Simulation summary

Calculations on CdMg₂N₂ in #139 with vdW-DF3-opt1 (remark: doubtful: it includes the strain energy of another functional's geometry) yield a ΔH_f of -0.48 eV/atom. Calculations on SnMg₆O₈ in #225 with rSCAN yield a ΔH_f of -2.76 eV/atom.